- ordered Ta$_{1.5}$Nb$_{0.5}$TiC$_{3}$ (No. 6), +1.5% (001) biaxial strain: PBE density of states within about 0.4 eV of the Fermi level 0.328 states/eV per atom, energy relative to the unstrained cell 8.956 meV/atom, mean in-plane stress, positive in tension 8.637 GPa